Relaxed structures from a DFT study of Ag at the Σ11 (113)[1-10] symmetric tilt grain boundary in bcc Mo

They can include metastable forms and reference structures, such as a clean host or a free molecule. Learned potentials proposed many of the starting structures, and made any amorphous part.

A periodic cell (AgMo167), relaxed in r2SCAN with the first 24 atoms held:
168
Lattice="6.6838 7.3892 0 -6.6838 7.3892 0 0 0 27.1508" pbc="T T T"
Mo -1.114 4.393 0.204
Mo 3.342 4.393 0.204
Mo -5.57 7.175 0.159
Mo -1.114 7.175 0.159
Mo 3.342 7.175 0.159
Mo 1.114 11.782 0.204
Mo -1.114 1.754 0.411
Mo -3.342 9.143 0.411
Mo 1.114 9.143 0.411
Mo -3.342 6.43 1.465
Mo 1.114 6.43 1.465
Mo 5.57 6.43 1.465
Mo -3.342 3.718 1.669
Mo 1.114 3.717 1.669
Mo -1.114 11.107 1.669
Mo -5.57 8.432 25.178
Mo -1.114 8.432 25.178
Mo 3.342 8.432 25.178
Mo 1.114 3.627 25.896
Mo -1.114 11.016 25.896
Mo 3.342 11.016 25.896
Mo -3.342 6.364 26.037
Mo 1.114 6.364 26.037
Mo 5.57 6.364 26.037
Mo -5.57 8.518 2.29
Mo -1.114 8.52 2.287
Mo 3.342 8.52 2.286
Mo 1.114 13.112 2.747
Mo -1.114 5.72 2.752
Mo 3.34 5.719 2.753
Mo -1.114 3.077 3.088
Mo -3.343 10.467 3.087
Mo 1.113 10.467 3.091
Mo -3.341 7.794 3.66
Mo 1.114 7.795 3.656
Mo 5.57 7.794 3.66
Mo -3.341 5.049 4.147
Mo -1.116 12.439 4.146
Mo 1.114 5.047 4.152
Mo 1.115 2.412 4.572
Mo -1.115 9.799 4.574
Mo 3.345 9.799 4.573
Mo -5.569 7.093 5.081
Mo -1.112 7.094 5.075
Mo 3.342 7.094 5.074
Mo 1.115 11.798 5.54
Mo -1.112 4.408 5.552
Mo 3.342 4.408 5.552
Mo -1.113 1.742 6
Mo -3.341 9.131 6
Mo 1.115 9.129 5.998
Mo -3.341 6.436 6.488
Mo 1.117 6.438 6.483
Mo 5.573 6.437 6.489
Mo -3.342 3.745 6.967
Mo 1.116 3.733 6.99
Mo -1.11 11.134 6.967
Mo -1.114 8.447 7.447
Mo 3.347 8.447 7.447
Mo -5.567 8.455 7.442
Mo -1.108 5.744 7.932
Mo 3.341 5.745 7.932
Mo 1.117 13.139 7.937
Mo -1.106 3.077 8.393
Mo -3.343 10.467 8.393
Mo 1.117 10.475 8.38
Mo -3.341 7.796 8.85
Mo 1.117 7.792 8.847
Mo 5.575 7.796 8.85
Mo -3.326 5.072 9.36
Mo 1.117 5.074 9.356
Mo -1.126 12.462 9.36
Mo -1.1 9.84 9.794
Mo 3.336 9.84 9.793
Mo 1.118 2.422 9.866
Mo -5.567 7.052 10.202
Mo -1.103 7.075 10.252
Mo 3.337 7.077 10.252
Mo -1.113 4.418 10.883
Mo 3.349 4.419 10.882
Mo 1.118 11.81 10.888
Mo -1.18 1.77 11.189
Mo -3.268 9.159 11.187
Mo 1.118 9.168 11.181
Mo -3.329 6.355 11.59
Mo 1.118 6.362 11.611
Mo 5.565 6.355 11.591
Mo -3.339 3.785 12.314
Mo 1.119 3.873 12.3
Mo -1.109 11.173 12.313
Mo -1.084 8.435 12.46
Mo 3.32 8.435 12.459
Ag -5.565 8.478 12.461
Mo -3.337 10.393 13.749
Mo -1.111 3.005 13.751
Mo -3.305 7.559 13.763
Mo 1.12 7.63 13.751
Mo 5.545 7.559 13.765
Mo 1.117 10.418 13.775
Mo -1.125 5.662 13.929
Mo 3.357 5.661 13.927
Mo 1.116 13.071 13.889
Mo -1.118 8.374 15.047
Mo 3.358 8.375 15.047
Mo -5.564 8.37 15.063
Mo -3.335 3.704 15.229
Mo 1.118 3.702 15.23
Mo -1.112 11.094 15.228
Mo -3.329 6.278 15.882
Mo 1.118 6.285 15.872
Mo 5.564 6.278 15.883
Mo -1.098 1.689 16.323
Mo -3.35 9.077 16.323
Mo 1.118 9.085 16.331
Mo -1.105 4.329 16.655
Mo 3.34 4.329 16.654
Mo 1.118 11.723 16.658
Mo -5.566 6.997 17.234
Mo -1.107 7.001 17.241
Mo 3.343 7.001 17.241
Mo 1.119 2.358 17.724
Mo -1.11 9.746 17.722
Mo 3.347 9.746 17.722
Mo 1.117 4.993 18.148
Mo -3.341 4.989 18.158
Mo -1.11 12.378 18.158
Mo -3.338 7.7 18.66
Mo 1.117 7.706 18.659
Mo 5.572 7.7 18.66
Mo -1.109 2.992 19.13
Mo -3.341 10.381 19.129
Mo 1.117 10.381 19.134
Mo -1.11 5.659 19.576
Mo 3.343 5.658 19.575
Mo 1.116 13.045 19.582
Mo -5.567 8.352 20.062
Mo -1.112 8.355 20.065
Mo 3.344 8.355 20.064
Mo 1.116 3.655 20.549
Mo -1.114 11.044 20.549
Mo 3.346 11.044 20.549
Mo -3.34 6.338 21.029
Mo 1.115 6.339 21.026
Mo 5.571 6.338 21.029
Mo -1.111 1.65 21.515
Mo -3.34 9.04 21.515
Mo 1.116 9.042 21.515
Mo -1.112 4.316 21.969
Mo 3.342 4.316 21.969
Mo 1.115 11.706 21.967
Mo -5.569 6.991 22.427
Mo -1.112 6.991 22.426
Mo 3.343 6.99 22.426
Mo 1.115 2.319 22.938
Mo -1.112 9.709 22.938
Mo 3.343 9.709 22.939
Mo -3.342 4.945 23.385
Mo 1.114 4.944 23.384
Mo -1.115 12.334 23.385
Mo -3.342 7.701 23.832
Mo 1.114 7.7 23.833
Mo 5.57 7.701 23.832
Mo -1.114 2.98 24.471
Mo -3.342 10.369 24.472
Mo 1.114 10.369 24.474
Mo -1.114 5.625 24.767
Mo 3.343 5.625 24.767
Mo 1.115 13.014 24.765

A slab (AgMo167), relaxed in r2SCAN with the first 24 atoms held:
168
Lattice="6.6838 7.3892 0 -6.6838 7.3892 0 0 0 38.97" pbc="T T F"
Mo -5.569 8.437 18.043
Mo -1.113 8.437 18.043
Mo 3.343 8.437 18.043
Mo 1.115 3.625 18.766
Mo -1.113 11.015 18.766
Mo 3.343 11.015 18.766
Mo -3.341 6.361 18.899
Mo 1.115 6.361 18.899
Mo 5.571 6.361 18.899
Mo -1.113 4.411 20.211
Mo 3.343 4.411 20.211
Mo -5.569 7.198 20.186
Mo -1.113 7.197 20.186
Mo 3.343 7.198 20.186
Mo 1.115 11.8 20.211
Mo -1.113 1.77 20.384
Mo -3.341 9.159 20.384
Mo 1.115 9.159 20.384
Mo -3.341 6.44 21.475
Mo 1.115 6.44 21.475
Mo 5.571 6.44 21.475
Mo -3.341 3.725 21.682
Mo 1.115 3.724 21.682
Mo -1.113 11.114 21.682
Mo -3.345 7.728 6.512
Mo 1.111 7.728 6.512
Mo 5.567 7.728 6.512
Mo -1.117 2.901 6.932
Mo -3.345 10.29 6.932
Mo 1.111 10.29 6.932
Mo -1.116 5.6 7.366
Mo 3.34 5.6 7.366
Mo 1.111 12.989 7.366
Mo -5.572 8.327 7.699
Mo -1.116 8.327 7.699
Mo 3.34 8.327 7.699
Mo 1.113 3.62 8.156
Mo -1.115 11.01 8.156
Mo 3.341 11.01 8.156
Mo -3.343 6.35 8.604
Mo 1.112 6.35 8.604
Mo 5.568 6.35 8.604
Mo -1.114 1.691 9.156
Mo -3.342 9.081 9.156
Mo 1.114 9.081 9.156
Mo -1.114 4.372 9.604
Mo 3.342 4.372 9.604
Mo 1.114 11.761 9.604
Mo -5.57 7.043 10.102
Mo -1.114 7.043 10.102
Mo 3.341 7.043 10.102
Mo 1.114 2.325 10.552
Mo -1.114 9.714 10.552
Mo 3.342 9.714 10.552
Mo -3.343 4.999 11.034
Mo 1.113 4.999 11.034
Mo -1.115 12.388 11.034
Mo -3.343 7.679 11.514
Mo 1.113 7.679 11.515
Mo 5.569 7.679 11.514
Mo -1.115 2.984 12.008
Mo -3.342 10.374 12.008
Mo 1.113 10.374 12.007
Mo -1.115 5.663 12.464
Mo 3.341 5.663 12.464
Mo 1.113 13.053 12.464
Mo -5.57 8.36 12.944
Mo -1.114 8.36 12.944
Mo 3.342 8.36 12.944
Mo 1.113 3.65 13.4
Mo -1.114 11.039 13.4
Mo 3.341 11.039 13.4
Mo -3.342 6.343 13.879
Mo 1.114 6.343 13.879
Mo 5.57 6.343 13.879
Mo -1.114 1.651 14.368
Mo -3.342 9.04 14.368
Mo 1.114 9.04 14.368
Mo -1.114 4.322 14.841
Mo 3.342 4.322 14.841
Mo 1.114 11.711 14.841
Mo -5.57 6.999 15.293
Mo -1.114 6.999 15.293
Mo 3.342 6.999 15.293
Mo 1.115 2.323 15.811
Mo -1.113 9.712 15.811
Mo 3.342 9.712 15.811
Mo -3.342 4.942 16.243
Mo 1.114 4.942 16.243
Mo -1.114 12.332 16.243
Mo -3.342 7.696 16.695
Mo 1.114 7.696 16.694
Mo 5.57 7.696 16.695
Mo -1.114 2.978 17.334
Mo -3.342 10.368 17.334
Mo 1.114 10.367 17.334
Mo -1.114 5.626 17.642
Mo 3.342 5.626 17.642
Mo 1.114 13.016 17.642
Mo -5.568 8.525 22.316
Mo -1.113 8.529 22.311
Mo 3.345 8.528 22.312
Mo -1.113 5.726 22.771
Mo 3.342 5.726 22.771
Mo 1.115 13.118 22.767
Mo -1.111 3.086 23.094
Mo -3.343 10.475 23.094
Mo 1.115 10.477 23.097
Mo -3.341 7.81 23.675
Mo 1.115 7.812 23.673
Mo 5.572 7.809 23.675
Mo -3.339 5.066 24.161
Mo 1.115 5.064 24.162
Mo -1.114 12.455 24.161
Mo 1.116 2.423 24.597
Mo -1.115 9.813 24.591
Mo 3.346 9.812 24.591
Mo -5.568 7.106 25.105
Mo -1.112 7.111 25.096
Mo 3.343 7.11 25.097
Mo -1.112 4.42 25.573
Mo 3.342 4.42 25.574
Mo 1.115 11.807 25.559
Mo -1.115 1.757 26.015
Mo -3.337 9.146 26.015
Mo 1.116 9.14 26.01
Mo -3.345 6.451 26.495
Mo 1.116 6.451 26.487
Mo 5.576 6.451 26.496
Mo -3.347 3.762 26.976
Mo 1.116 3.756 26.988
Mo -1.106 11.151 26.976
Mo -5.569 8.463 27.465
Mo -1.117 8.458 27.458
Mo 3.348 8.458 27.458
Mo -1.113 5.78 27.939
Mo 3.344 5.779 27.94
Mo 1.116 13.168 27.953
Mo -1.105 3.103 28.412
Mo -3.349 10.492 28.411
Mo 1.116 10.495 28.404
Mo -3.336 7.827 28.873
Mo 1.116 7.824 28.868
Mo 5.569 7.827 28.873
Mo 1.115 5.154 29.34
Mo -3.329 5.146 29.364
Mo -1.125 12.536 29.364
Mo -1.116 9.855 29.814
Mo 3.347 9.855 29.814
Mo 1.116 2.449 29.882
Mo -5.569 7.09 30.316
Mo -1.105 7.116 30.362
Mo 3.333 7.116 30.362
Mo -1.109 4.416 30.805
Mo 3.339 4.416 30.806
Mo 1.114 11.769 30.809
Mo -1.183 1.691 31.228
Mo -3.274 9.082 31.227
Mo 1.115 9.124 31.267
Mo -3.372 6.429 31.604
Mo 1.114 6.374 31.612
Mo 5.604 6.426 31.603
Mo 1.114 3.791 32.002
Mo -1.108 11.077 32.03
Mo 3.335 11.078 32.03
Mo -1.11 8.527 32.463
Mo 3.339 8.527 32.464
Ag -5.57 8.306 32.798

A slab (AgMo168), relaxed in r2SCAN with the first 24 atoms held:
169
Lattice="6.6838 7.3892 0 -6.6838 7.3892 0 0 0 38.97" pbc="T T F"
Mo -5.569 8.437 18.043
Mo -1.113 8.437 18.043
Mo 3.343 8.437 18.043
Mo 1.115 3.625 18.766
Mo -1.113 11.015 18.766
Mo 3.343 11.015 18.766
Mo -3.341 6.361 18.899
Mo 1.115 6.361 18.899
Mo 5.571 6.361 18.899
Mo -1.113 4.411 20.211
Mo 3.343 4.411 20.211
Mo -5.569 7.198 20.186
Mo -1.113 7.197 20.186
Mo 3.343 7.198 20.186
Mo 1.115 11.8 20.211
Mo -1.113 1.77 20.384
Mo -3.341 9.159 20.384
Mo 1.115 9.159 20.384
Mo -3.341 6.44 21.475
Mo 1.115 6.44 21.475
Mo 5.571 6.44 21.475
Mo -3.341 3.725 21.682
Mo 1.115 3.724 21.682
Mo -1.113 11.114 21.682
Ag 1.114 2.236 5.285
Mo 1.113 7.716 6.51
Mo -3.355 7.777 6.496
Mo 5.583 7.776 6.496
Mo -1.144 2.912 6.923
Mo -3.313 10.302 6.923
Mo 1.113 10.289 6.938
Mo -1.144 5.609 7.362
Mo 3.374 5.609 7.362
Mo 1.115 12.985 7.377
Mo -5.57 8.319 7.723
Mo -1.11 8.325 7.697
Mo 3.34 8.324 7.698
Mo 1.115 3.634 8.128
Mo -1.095 11.014 8.167
Mo 3.326 11.013 8.168
Mo -3.336 6.344 8.605
Mo 5.567 6.343 8.606
Mo 1.115 6.351 8.6
Mo -1.115 1.693 9.162
Mo -3.336 9.082 9.162
Mo 1.116 9.075 9.157
Mo -1.11 4.371 9.602
Mo 3.343 4.371 9.602
Mo 1.116 11.761 9.61
Mo -5.568 7.035 10.116
Mo -1.113 7.042 10.101
Mo 3.345 7.042 10.1
Mo 1.116 2.327 10.551
Mo -1.112 9.713 10.555
Mo 3.344 9.713 10.555
Mo -3.34 5.002 11.031
Mo 1.116 4.994 11.024
Mo -1.112 12.391 11.031
Mo -3.343 7.68 11.514
Mo 1.115 7.676 11.513
Mo 5.573 7.68 11.513
Mo -1.112 2.986 12.008
Mo -3.34 10.375 12.009
Mo 1.116 10.371 12.01
Mo -1.113 5.664 12.463
Mo 3.343 5.664 12.462
Mo 1.115 13.053 12.467
Mo -5.568 8.361 12.946
Mo -1.112 8.358 12.945
Mo 3.344 8.358 12.945
Mo 1.115 3.651 13.399
Mo -1.113 11.037 13.403
Mo 3.344 11.037 13.403
Mo -3.34 6.342 13.881
Mo 1.116 6.341 13.879
Mo 5.572 6.342 13.882
Mo -1.112 1.65 14.368
Mo -3.341 9.039 14.368
Mo 1.116 9.038 14.369
Mo -1.112 4.321 14.841
Mo 3.343 4.321 14.841
Mo 1.115 11.709 14.843
Mo -5.569 6.998 15.295
Mo -1.112 6.999 15.294
Mo 3.343 6.999 15.293
Mo 1.116 2.323 15.812
Mo -1.113 9.712 15.811
Mo 3.344 9.712 15.811
Mo -3.341 4.943 16.244
Mo 1.114 4.943 16.244
Mo -1.114 12.332 16.244
Mo -3.341 7.697 16.695
Mo 1.115 7.697 16.694
Mo 5.571 7.697 16.695
Mo -1.114 2.978 17.333
Mo -3.342 10.367 17.333
Mo 1.114 10.367 17.332
Mo -1.113 5.627 17.642
Mo 3.343 5.627 17.643
Mo 1.115 13.015 17.643
Mo -5.568 8.526 22.312
Mo -1.112 8.527 22.312
Mo 3.344 8.527 22.312
Mo -1.114 5.727 22.774
Mo 3.342 5.727 22.774
Mo 1.114 13.116 22.774
Mo -1.113 3.087 23.093
Mo -3.341 10.477 23.093
Mo 1.115 10.477 23.093
Mo -3.341 7.812 23.676
Mo 1.115 7.812 23.676
Mo 5.571 7.812 23.676
Mo -3.341 5.069 24.159
Mo 1.115 5.069 24.159
Mo -1.113 12.458 24.159
Mo 1.116 2.427 24.593
Mo -1.112 9.816 24.593
Mo 3.344 9.816 24.593
Mo -5.568 7.112 25.1
Mo -1.112 7.113 25.1
Mo 3.344 7.112 25.1
Mo -1.114 4.42 25.574
Mo 3.342 4.42 25.574
Mo 1.114 11.809 25.574
Mo -1.112 1.757 26.015
Mo -3.34 9.147 26.014
Mo 1.116 9.147 26.014
Mo -3.34 6.449 26.492
Mo 1.116 6.449 26.492
Mo 5.571 6.449 26.492
Mo -3.34 3.765 26.972
Mo 1.116 3.765 26.972
Mo -1.112 11.154 26.972
Mo -5.568 8.458 27.459
Mo -1.112 8.458 27.459
Mo 3.344 8.458 27.459
Mo -1.112 5.779 27.945
Mo 3.344 5.779 27.945
Mo 1.116 13.168 27.945
Mo -1.112 3.105 28.414
Mo -3.34 10.494 28.414
Mo 1.116 10.494 28.414
Mo -3.34 7.828 28.868
Mo 1.116 7.828 28.868
Mo 5.572 7.828 28.868
Mo -3.34 5.155 29.364
Mo 1.116 5.155 29.364
Mo -1.112 12.544 29.364
Mo 1.116 2.473 29.816
Mo -1.112 9.862 29.816
Mo 3.344 9.862 29.816
Mo -5.569 7.131 30.364
Mo -1.113 7.131 30.364
Mo 3.343 7.131 30.364
Mo -1.113 4.403 30.817
Mo 3.342 4.403 30.817
Mo 1.115 11.793 30.817
Mo -1.113 1.718 31.27
Mo -3.341 9.107 31.27
Mo 1.115 9.107 31.27
Mo -3.341 6.387 31.605
Mo 1.115 6.387 31.605
Mo 5.571 6.387 31.605
Mo 1.114 3.686 32.036
Mo -1.114 11.075 32.036
Mo 3.342 11.075 32.036
Mo -5.57 8.511 32.459
Mo -1.114 8.512 32.459
Mo 3.342 8.511 32.459

A slab (AgMo167), relaxed in r2SCAN with the first 24 atoms held:
168
Lattice="6.6838 7.3892 0 -6.6838 7.3892 0 0 0 38.97" pbc="T T F"
Mo -5.569 8.437 18.043
Mo -1.113 8.437 18.043
Mo 3.343 8.437 18.043
Mo 1.115 3.625 18.766
Mo -1.113 11.015 18.766
Mo 3.343 11.015 18.766
Mo -3.341 6.361 18.899
Mo 1.115 6.361 18.899
Mo 5.571 6.361 18.899
Mo -1.113 4.411 20.211
Mo 3.343 4.411 20.211
Mo -5.569 7.198 20.186
Mo -1.113 7.197 20.186
Mo 3.343 7.198 20.186
Mo 1.115 11.8 20.211
Mo -1.113 1.77 20.384
Mo -3.341 9.159 20.384
Mo 1.115 9.159 20.384
Mo -3.341 6.44 21.475
Mo 1.115 6.44 21.475
Mo 5.571 6.44 21.475
Mo -3.341 3.725 21.682
Mo 1.115 3.724 21.682
Mo -1.113 11.114 21.682
Mo -3.304 7.715 6.538
Mo 1.074 7.715 6.537
Mo 5.568 7.698 6.504
Mo -1.114 2.745 6.917
Mo -3.349 10.311 6.946
Mo 1.118 10.313 6.949
Ag -1.114 5.588 6.989
Mo 3.337 5.589 7.385
Mo 1.12 12.979 7.385
Mo -5.546 8.315 7.693
Mo 3.317 8.315 7.694
Mo -1.115 8.373 7.73
Mo 1.084 3.615 8.166
Mo -1.114 11.023 8.16
Mo 3.373 11.005 8.165
Mo -3.35 6.368 8.623
Mo 1.122 6.369 8.621
Mo 5.571 6.355 8.633
Mo -1.113 1.652 9.16
Mo -3.345 9.088 9.159
Mo 1.119 9.088 9.159
Mo -1.113 4.375 9.613
Mo 3.338 4.366 9.611
Mo 1.12 11.755 9.613
Mo -5.559 7.038 10.103
Mo -1.114 7.024 10.082
Mo 3.331 7.039 10.102
Mo 1.116 2.324 10.543
Mo 3.342 9.713 10.543
Mo -1.113 9.72 10.562
Mo -3.333 5.001 11.036
Mo 1.106 5.002 11.037
Mo -1.114 12.389 11.037
Mo -3.34 7.68 11.518
Mo 1.112 7.681 11.518
Mo 5.57 7.686 11.529
Mo -1.113 2.985 11.989
Mo -3.344 10.374 12.014
Mo 1.117 10.374 12.014
Mo -1.113 5.67 12.469
Mo 3.335 5.661 12.463
Mo 1.121 13.05 12.463
Mo -5.576 8.361 12.943
Mo -1.113 8.353 12.934
Mo 3.35 8.36 12.943
Mo 1.111 3.651 13.394
Mo -1.113 11.044 13.406
Mo 3.346 11.04 13.394
Mo -3.341 6.345 13.884
Mo 1.114 6.345 13.884
Mo 5.572 6.339 13.879
Mo -1.113 1.654 14.382
Mo -3.341 9.044 14.37
Mo 1.115 9.044 14.37
Mo -1.114 4.317 14.833
Mo 3.341 4.323 14.844
Mo 1.116 11.712 14.844
Mo -5.568 6.998 15.292
Mo -1.113 7.003 15.295
Mo 3.342 6.999 15.292
Mo 1.115 2.324 15.81
Mo -1.113 9.712 15.808
Mo 3.343 9.713 15.81
Mo -3.341 4.942 16.243
Mo 1.113 4.943 16.243
Mo -1.114 12.334 16.247
Mo -3.341 7.7 16.697
Mo 1.114 7.7 16.696
Mo 5.571 7.696 16.69
Mo -1.114 2.981 17.34
Mo -3.341 10.369 17.334
Mo 1.113 10.369 17.333
Mo -1.113 5.626 17.639
Mo 3.342 5.627 17.644
Mo 1.116 13.017 17.644
Mo -5.568 8.526 22.313
Mo -1.112 8.526 22.312
Mo 3.344 8.526 22.312
Mo -1.114 5.726 22.773
Mo 3.342 5.726 22.773
Mo 1.114 13.116 22.773
Mo -1.113 3.086 23.093
Mo -3.341 10.476 23.093
Mo 1.115 10.476 23.093
Mo -3.341 7.811 23.676
Mo 1.115 7.811 23.676
Mo 5.571 7.811 23.677
Mo -3.341 5.068 24.158
Mo 1.115 5.068 24.158
Mo -1.113 12.457 24.158
Mo 1.116 2.426 24.593
Mo -1.112 9.815 24.593
Mo 3.344 9.815 24.593
Mo -5.568 7.112 25.1
Mo -1.112 7.112 25.1
Mo 3.344 7.112 25.1
Mo -1.114 4.419 25.574
Mo 3.342 4.419 25.574
Mo 1.114 11.808 25.574
Mo -1.112 1.757 26.014
Mo -3.34 9.146 26.014
Mo 1.116 9.146 26.014
Mo -3.34 6.448 26.492
Mo 1.115 6.449 26.492
Mo 5.571 6.448 26.492
Mo -3.34 3.764 26.972
Mo 1.116 3.764 26.972
Mo -1.112 11.154 26.972
Mo -5.568 8.457 27.459
Mo -1.112 8.457 27.459
Mo 3.343 8.457 27.459
Mo -1.112 5.778 27.945
Mo 3.344 5.778 27.945
Mo 1.116 13.168 27.945
Mo -1.112 3.104 28.414
Mo -3.34 10.493 28.414
Mo 1.116 10.493 28.414
Mo -3.34 7.827 28.868
Mo 1.116 7.827 28.868
Mo 5.572 7.826 28.868
Mo -3.34 5.154 29.364
Mo 1.116 5.154 29.364
Mo -1.112 12.543 29.364
Mo 1.116 2.472 29.816
Mo -1.112 9.861 29.816
Mo 3.344 9.861 29.816
Mo -5.569 7.13 30.363
Mo -1.113 7.13 30.363
Mo 3.343 7.13 30.363
Mo -1.113 4.402 30.817
Mo 3.342 4.402 30.817
Mo 1.114 11.791 30.817
Mo -1.113 1.717 31.269
Mo -3.341 9.106 31.269
Mo 1.115 9.106 31.269
Mo -3.341 6.386 31.605
Mo 1.115 6.386 31.605
Mo 5.571 6.386 31.605
Mo 1.114 3.685 32.036
Mo -1.114 11.074 32.036
Mo 3.342 11.074 32.036
Mo -5.57 8.511 32.459
Mo -1.114 8.511 32.459
Mo 3.342 8.511 32.459
